DFT results

At the HSE06 level, Te on the Hf site (Te(Hf)) in melt-quenched amorphous HfSiO4 (site-averaged) (remark: this method missed its lab check; a learned potential made the glass) shows a vertical level above valence band (charge +2 to +1) of 3.75 eV, a vertical level below conduction band (charge +2 to +1) of 2.19 eV, a vertical level above valence band (charge +1 to 0) of 2.44 eV, a vertical level below conduction band (charge +1 to 0) of 3.50 eV, a vertical level above valence band (charge -1 to 0) of 1.74 eV and a vertical level below conduction band (charge -1 to 0) of 4.20 eV.